| Crystal | Case | Functional | Remark | Result |
|---|---|---|---|---|
| amorphous SiO2 film surface with an areal OH density of 4.1/nm² | reaction O-H* + Ru(PhEt)(Et-chd) → O-Ru(Et-chd)(PhEt·H)* (Ru(PhEt)(Et-chd) = (1-ethyl-1,4-cyclohexadiene)(ethylbenzene)ruthenium), lateral cell area: 1.45 nm² | ωB97M-V//r²SCAN+rVV10 | not checked against measurements; one patch of a glass that a learned potential made; the slab has a lower form | reaction energy (from the separated reactants to the adsorbed products) -1.02 eV |
| reaction Ti(CH3NCH2)(N(CH3)2)2(Cp)* → Ti(N(CH3)2)2(Cp)* + CH3NCH2* on Al-terminated Al3Ti(110) | - | rev-vdW-DF2 | this method puts whole depositions too far uphill | reaction energy (each species adsorbed separately) -1.08 eV |
| clean Si(001)-(2×1) apart from the reaction site | reaction AsH* → As* + H* (decomposition of an adsorbed fragment; the group's H moves to a surface Si atom that is three or more bonds from its site) bridging neighbouring atoms of two dimers in one row (Si and Si), 2.36 nm² slab cell | HSE06-D3(BJ)//r²SCAN+rVV10 | not checked against measurements; the path was followed in a higher electronic state; the reference surface relaxed to a lower form | reaction energy -0.74 eV |
| LaAlO3 glass | reaction La-O + H2O → La-OH + H-O of one molecule with one La-O bond, 3 typical bonds, averaged | PBE0-D3(BJ) on r²SCAN+rVV10 geometries | the same calculation in r2SCAN+rVV10 missed its lab check on reaction energies; a learned potential made the glass; the search is unsure in glasses with a metal; many such bonds gave no path; at some sites the attacked bond doesn't fully break; at some sites it includes a lasting rearrangement of the glass | reaction energy (from the free gas and the empty glass, negative if favourable) -0.30 eV |
| the reaction AlH2Cl* → AlHCl* + H* on Al/Rh-terminated RhAl(110) | - | optB88-vdW//rev-vdW-DF2 | this method puts whole depositions too far uphill; a bond is so stretched that an adsorbate may be little more than its pieces | reaction energy (each species adsorbed separately) -0.16 eV |
| hydroxylated monoclinic HfO2(001), with 7.6 bridging OH per nm² | etch step *Hf + *OH + HCl(g) + H2O(g) → *Hf-Cl + H2O(g) + H2O(g) (HCl turning OH into H2O, with H2O as the proton's relay), 1.06 nm² cell | HSE06-D3(BJ)//r²SCAN+rVV10 | not checked against measurements | reaction energy (from the separated reactants to the separated products) 0.11 eV; reaction energy (from the separated reactants to the separated products, at the best site found) -0.06 eV; reaction energy (from the separated reactants to the adsorbed products, before desorption) -1.79 eV |
| clean (110) surface of tungsten | reaction [C5H14NSi]* + HfCp2Me2 → Me* + [C5H14NSi]Hf(C5H5)2Me* (HfCp2Me2 = bis(cyclopentadienyl)dimethylhafnium) at a full inhibitor layer of (dimethylamino)trimethylsilane (bound by SiMe3(NMe2) → SiC5H14N* + ½ H2; 2.0 per nm²), lateral cell area: 1.48 nm² | r²SCAN+rVV10 | not checked against measurements; other bonds change too | reaction energy (from the separated reactants to the adsorbed products) -0.03 eV |
| non-crystalline SiCN hydrogenated to 21 at.% H (cell formula Si46N32C26H28) | reaction Si-N + NH3 → Si-NH2 + H-N of one molecule with one Si-N bond, 3 typical bonds, averaged | rev-vdW-DF2 on r²SCAN+rVV10 geometries | the same calculation in r2SCAN+rVV10 missed its lab check on reaction energies; the glass is a bond-switching model; this glass's gap and easiest reactions may be those of defects; many such bonds gave no path; at some sites the attacked bond doesn't fully break | reaction energy (from the free gas and the empty glass, negative if favourable) 1.62 eV |
| amorphous Al2O3 with 7.2 OH per nm² | reaction [C6H6N]* + WCl5 → Cl* + [C6H6N]WCl4 at a full inhibitor layer of aniline (bound by aniline + OH* → C6H6N* + H2O; 4.5 per nm²), less one molecule per cell,, 1.11 nm² cell | HSE06-D3(BJ)//r²SCAN+rVV10 | not checked against measurements; one patch of a glass that a learned potential made; the slab has a lower form | reaction energy (from the separated reactants to the separated products) -0.53 eV |
| (2×1)-reconstructed Si0.5Ge0.5(100) surface with each dimer atom terminated by one hydrogen atom | etch step H(g) → H (on the site's neighbour Si), with none of the surface's bonds parted (the first reaction of H• near the Si-Si back bond of (*Si)2SiH2; once the site has reacted with 1 H2), at a site with one Si that starts bonded to Si at 2.35, Si at 2.36, Si at 2.39 and Ge at 2.41 Å, 1.22 nm² cell | RPBE//r²SCAN+rVV10 | not checked against measurements; one random arrangement of the alloy | reaction energy (from the separated reactants to the product) -0.69 eV |
| the reaction cyclo[CH2CHCHCHCHCH]* → C6H6* + H* on Rh(211) | - | rev-vdW-DF2 | not checked against measurements | reaction energy (each species adsorbed separately) -0.60 eV |
| Mo(H2O)N* → MoN* + H2O* on the Mo/N-terminated β-Mo2N(001) surface | - | rev-vdW-DF2 | this method puts whole depositions too far uphill | reaction energy (each species adsorbed separately) 0.31 eV |
| clean (0001) surface of ruthenium | reaction HfCpCl3 → Hf(C5H5)Cl2* + Cl* (HfCpCl3 = trichloro(cyclopentadienyl)hafnium) at a full inhibitor layer of (dimethylamino)trimethylsilane (bound by SiMe3(NMe2) → SiC5H14N* + ½ H2; 1.9 per nm²), lateral cell area: 1.57 nm² | optB88-vdW//r²SCAN+rVV10 | not checked against measurements; the inhibitors move aside, over an unknown barrier | reaction energy (from the separated reactants to the adsorbed products) -1.11 eV |
| the reaction CH2C(CH2)OH* → CH2C(CH2)O* + H* on Cu(111) | - | rev-vdW-DF2 | not checked against measurements | reaction energy (each species adsorbed separately) 0.05 eV |
| the reaction AlH3I* + ScI2* → AlH2I* + ScHI2* on Al/Sc-terminated Al3Sc(111) | - | r²SCAN+rVV10//rev-vdW-DF2 | this method puts whole depositions too far uphill; a pose with a barely broken bond is lower | reaction energy (each species adsorbed separately) -0.59 eV |
| CpAl(N(CH3)2)(ads) → Al(N(CH3)2)(ads) + Cp(ads) on the Al/Ir-terminated (110) surface of IrAl | - | r²SCAN+rVV10//rev-vdW-DF2 | this method puts whole depositions too far uphill | reaction energy (each species adsorbed separately) 0.18 eV |
| surface reaction Al(CH3)3(ads) + MoOF4(ads) → Al(CH3)3F(ads) + MoOF3(ads) on Mo(110) | - | RPBE//rev-vdW-DF2 | this method puts whole depositions too far uphill | reaction energy (each species adsorbed separately) -0.82 eV |
| CF* → C* + F* on Co(0001) | - | r²SCAN+rVV10//rev-vdW-DF2 | not checked against measurements | reaction energy (each species adsorbed separately) -0.42 eV |
| otherwise clean germanium(111)-2×2 with adatoms | reaction Cl* + H* → HCl(g) (recombinative desorption) at an adatom and the nearest rest atom (Ge-Cl and Ge-H), 1.66 nm² slab cell | rev-vdW-DF2//r²SCAN+rVV10 | not checked against measurements | reaction energy (to the separated products) 1.14 eV; reaction energy (to the adsorbed products, before desorption) 0.88 eV; desorption energy of the gaseous product 0.26 eV |
| *CO2 → *CO + *O over Pt(111) | - | RPBE//rev-vdW-DF2 | not checked against measurements | reaction energy (each species adsorbed separately) 0.72 eV |
| AlN(0001) surface with hydrogen adatoms | reaction GaCl3(g) + H* → GaCl2* + HCl(g) (exchange with a surface group; the molecule's Cl atom bonds to the surface group's H atom, and the rest of the molecule stays on the surface) at a surface Al atom, H-covered to 0.75 monolayer, 1.00 nm² periodic surface cell | r²SCAN+rVV10 | not checked against measurements; other bonds change too | reaction energy (from the separated reactants to the separated products) -1.55 eV; reaction energy (from the separated reactants to the adsorbed products, before desorption) -1.87 eV; desorption energy of the gaseous product 0.32 eV |
| N atom transfer from adsorbed CCN to the Si-terminated (112) surface of tetragonal MoSi2, leaving C2* | - | optB88-vdW//rev-vdW-DF2 | not checked against measurements; the surface itself rearranges | reaction energy (each species adsorbed separately) 0.30 eV |
| wurtzite-type CoO(0001) surface with a bridging OH coverage of 5.7 nm⁻² (model of the native oxide of Co) | reaction O-H* + HfCl4 → O-HfCl3* + HCl at a full inhibitor layer of aniline (bound by aniline + OH* → C6H6N* + H2O; 3.6 per nm²), lateral cell area: 1.40 nm² | rev-vdW-DF2//r²SCAN+rVV10 | not checked against measurements; this method nearly closes the oxide's gap | reaction energy (from the separated reactants to the separated products) -1.37 eV |
| H atom transfer from adsorbed CH3CH(CH3)NH to the Si-terminated NiSi2(111) surface, leaving CH3CH(CH3)N* | - | RPBE//rev-vdW-DF2 | not checked against measurements | reaction energy (each species adsorbed separately) 1.20 eV |